MnCoS3(010) surface (P2_1/m), 11.4 Å thin film
functional: PBEsol
remark: doubtful
mean nearest-neighbor separation: 2.172 angstrom
separation of the film's two opposite outermost atomic planes: 10.28 angstrom
shortest interatomic distance d_min: 2.076 angstrom

GaPtTi(11-20) surface (P6_3/mmc), 8.7 Å thin film
functional: r2SCAN
mean nearest-neighbor separation: 2.606 angstrom
separation of the film's two opposite outermost atomic planes: 7.039 angstrom
shortest interatomic distance d_min: 2.473 angstrom

PdCo4(10-11) surface (R-3m), 6.6 Å thin film
functional: PBEsol
mean nearest-neighbor separation: 2.373 angstrom
separation of the film's two opposite outermost atomic planes: 5.633 angstrom
shortest interatomic distance d_min: 2.303 angstrom

LaPdSb2 (P4/nmm), (100) surface, 6.7 Å film
functional: PBEsol
mean nearest-neighbor separation: 2.887 angstrom
separation of the film's two opposite outermost atomic planes: 4.808 angstrom
shortest interatomic distance d_min: 2.607 angstrom

Hf2MgO5(001) surface (Cmcm), 10.4 Å thin film
functional: r2SCAN
mean nearest-neighbor separation: 1.954 angstrom
separation of the film's two opposite outermost atomic planes: 9.300 angstrom
shortest interatomic distance d_min: 1.831 angstrom

CaCoNiGe2 (I-4m2), (100) surface, 4.0 Å film
functional: r2SCAN
mean nearest-neighbor separation: 2.432 angstrom
separation of the film's two opposite outermost atomic planes: 2.933 angstrom
shortest interatomic distance d_min: 2.322 angstrom

W5Nb2(0001) surface (R-3m), 6.4 Å thin film
functional: r2SCAN
mean nearest-neighbor separation: 2.653 angstrom
separation of the film's two opposite outermost atomic planes: 5.108 angstrom
shortest interatomic distance d_min: 2.554 angstrom

LaCo2P2 (P4/nmm), (100) surface, 8.0 Å film
functional: r2SCAN
mean nearest-neighbor separation: 2.330 angstrom
separation of the film's two opposite outermost atomic planes: 6.470 angstrom
shortest interatomic distance d_min: 2.159 angstrom

TiCdTeO6(11-20) surface (P312), 7.7 Å thin film
functional: HSE06
mean nearest-neighbor separation: 1.894 angstrom
separation of the film's two opposite outermost atomic planes: 7.119 angstrom
shortest interatomic distance d_min: 1.683 angstrom

InBiS3(001) surface (Pnma), 13.0 Å thin film
functional: HSE06
mean nearest-neighbor separation: 2.557 angstrom
separation of the film's two opposite outermost atomic planes: 12.11 angstrom
shortest interatomic distance d_min: 2.518 angstrom

AlGa3La(100) surface (I4mm), 9.0 Å thin film
functional: r2SCAN
mean nearest-neighbor separation: 2.720 angstrom
separation of the film's two opposite outermost atomic planes: 7.033 angstrom
shortest interatomic distance d_min: 2.500 angstrom

PtCo3(100) surface (I4/mmm), 7.2 Å thin film
functional: PBEsol
mean nearest-neighbor separation: 2.446 angstrom
separation of the film's two opposite outermost atomic planes: 5.549 angstrom
shortest interatomic distance d_min: 2.384 angstrom